{"compound": "pristine TiN (100) facet", "system": "surface Ti atom (bonded to 5 N, and to N of the adsorbate; 0.2 Å below the adsorbate-free surface's top heavy atom) beside reacted trisilylamine (rearranged), at a coverage of 0.86/nm²", "method": "RPBE ΔSCF on r2SCAN+rVV10 geometries", "remark": "its lab check passed, but had no case like this; its calibration, in a metal, may not carry over; other products may be lower", "core-level Ti 2p3/2 binding energy (from the Fermi level, calibrated to one measured line) [eV]": 454.63}
{"compound": "MIM structure with a monoclinic ZrO2(010) dielectric, TiN(001) electrodes and 5.5 × 10¹⁴ cm⁻² of excess O", "system": "Ti atom (bonded to 2 O at 1.81 to 2.21 Å and 4 N at 2.06 to 2.22 Å; 2.2 Å from the defect's centre; in the electrode's outer plane) at an N vacancy (in the electrode's outer plane) in a stack", "method": "PBEsol ΔSCF on r2SCAN geometries", "remark": "atoms' shifts narrowly missed their lab check; one small model of the interface; includes a wider rearrangement of the stack; atoms move off their sites", "core-level Ti 2p3/2 binding energy (from the Fermi level, calibrated to one measured line) [eV]": 456.24, "core-level Ti 2p binding-energy shift (relative to the mean line inside the electrode without the defect) [eV]": 0.76, "initial-state part of the Ti 2p shift (relative to the mean line inside the electrode without the defect) [eV]": 0.58, "final-state (screening) part of the Ti 2p shift (relative to the mean line inside the electrode without the defect) [eV]": 0.18}
{"compound": "amorphous HfO2 capacitor with TiN(111) electrodes and 5.2 excess O atoms per nm²", "system": "Ti atom (bonded to 6 N at 2.07 to 2.16 Å; 2.3 Å into the electrode from the electrode's outer plane) in a stack", "method": "LAK ΔSCF on r2SCAN geometries", "remark": "atoms' shifts narrowly missed their lab check; one small model of the interface; the stack has a lower, rebuilt form", "core-level Ti 2p3/2 binding energy (from the Fermi level, calibrated to one measured line) [eV]": 455.08, "core-level Ti 2p binding-energy shift (relative to the mean line inside the electrode) [eV]": 0.01}
{"compound": "bare C54-TiSi2(001)", "system": "surface Ti atom (bonded to 8 Si, and to C of the adsorbate; level with the adsorbate-free surface's top heavy atom; one of 2 alike) beside intact adsorbed C2H4, coverage 0.64 per nm²", "method": "r2SCAN ΔSCF on r2SCAN+rVV10 geometries", "remark": "its lab check passed, but had no case like this; the thin slab distorts; the surface is metastable, as it has a lower form; its calibration, in a metal, may not carry over", "core-level Ti 2p3/2 binding energy (from the Fermi level, calibrated to one measured line) [eV]": 453.75}
{"compound": "fluorinated anatase TiO2(001), with 4.7 terminal F per nm²", "system": "surface Ti atom (bonded to 5 O; 1.6 Å below the surface's top heavy atom; one of 3 alike)", "method": "HSE06 ΔSCF on r2SCAN+rVV10 geometries", "remark": "its lab check passed, but had no case like this; the real surface's full reconstruction is left out; its calibration, in a metal, may not carry over; less sure for a transition metal in a compound", "core-level Ti 2p3/2 binding energy (from the vacuum level, calibrated to one measured line) [eV]": 464.47}